DFT results

A substitutional antimony impurity at the tellurium site in Bi1 Ga1 O6 Te1 (P312) was studied in HSE06, where its transition level above valence band (0/-1) equals 0.01 eV and its transition level below conduction band (0/-1) equals 3.57 eV.
Within HSE06, N on O's site in Ba2OTe (P4/nmm) is found to have a transition level above valence band (+2/+1) of 0.53 eV, a transition level below conduction band (+2/+1) of 2.07 eV, a transition level above valence band (+1/0) of 0.79 eV, a transition level below conduction band (+1/0) of 1.81 eV, a transition level above valence band (0/-1) of 1.86 eV and a transition level below conduction band (0/-1) of 0.75 eV.
Within r2SCAN with HSE06 band edges, antisite nitrogen on the sulfur sublattice in Hf2 N2 S1 (P3̄m1) is found to have a transition level above valence band (0/-1) of 0.01 eV and a transition level below conduction band (0/-1) of 1.75 eV.
Within r2SCAN with HSE06 band edges, In on Cd's site in HgCd2O3 (R-3m) (remark: further charges may be stable; Its formation energy is below zero at every Fermi level, so either the crystal takes up this defect in bulk, or a competing phase that would limit it isn't listed) is found to have a transition level above valence band (+1/0) of 1.30 eV and a transition level below conduction band (+1/0) of 0.02 eV.
Within r2SCAN with HSE06 band edges, interstitial hydrogen in F1 S1 Tb1 (P4/nmm) (remark: 4f levels left out) is found to have a transition level above valence band (+1/0) of 2.15 eV and a transition level below conduction band (+1/0) of 0.02 eV.
Be on Al's site in zinc-blende AlP (F-43m) was studied in r2SCAN with HSE06 band edges, where its transition level above valence band (0/-1) equals 0.14 eV and its transition level below conduction band (0/-1) equals 2.15 eV.
Within HSE06, a silicon monovacancy in As1 P3 Si2 Zn2 (C2) is found to have a transition level above valence band (-2/-3) of 1.73 eV, a transition level below conduction band (-2/-3) of 0.17 eV, a transition level above valence band (-3/-4) of 1.88 eV and a transition level below conduction band (-3/-4) of 0.02 eV.
Within r2SCAN with HSE06 band edges, a substitutional cobalt impurity at the magnesium site in Mg1 O6 Ta2 (Pbcn) (remark: further charges may be stable) is found to have a transition level above valence band (+3/+2) of 0.63 eV, a transition level below conduction band (+3/+2) of 5.13 eV, a transition level above valence band (+2/+1) of 1.22 eV, a transition level below conduction band (+2/+1) of 4.54 eV, a transition level above valence band (+1/0) of 2.21 eV and a transition level below conduction band (+1/0) of 3.55 eV.
Within HSE06, a substitutional zirconium impurity at the indium site in In2 O3 (Pbcn) is found to have a transition level above valence band (+1/0) of 2.46 eV and a transition level below conduction band (+1/0) of 0.01 eV.
Within HSE06, a substitutional selenium impurity at the arsenic site in CaAl2Si2-type BaMg₂As₂ (P3̄m1) is found to have a transition level above valence band (+1/0) of 1.64 eV and a transition level below conduction band (+1/0) of 0.03 eV.
A substitutional fluorine impurity at the oxygen site in Ba2 O6 Sb1 Sc1 (Fm3̄m) was studied in HSE06, where its transition level above valence band (+1/-1) equals 3.91 eV and its transition level below conduction band (+1/-1) equals 1.44 eV.
Within HSE06, a complex of a substitutional magnesium impurity at the zinc site and a substitutional sulfur impurity at the oxygen site in B4 ZnO is found to have a transition level above valence band (+2/0) of 0.06 eV and a transition level below conduction band (+2/0) of 2.47 eV.